reaction Al(C2H5)3* + ScCp2Cl* → Al(C2H5)3Cl* + ScCp2* on Al/Sc-terminated Al3Sc(111); rev-vdW-DF2; Sc-Cl bond length in the transition state (breaking bond) 3.33 Å; Al-Cl bond length in the transition state (forming bond) 2.65 Å; magnitude of the imaginary frequency at the transition state in the rigid-slab approximation 42 cm⁻¹; Bader charge on the adsorbate in the transition state (net) -0.52 e; zero-point energy correction to the forward activation energy 0.00 eV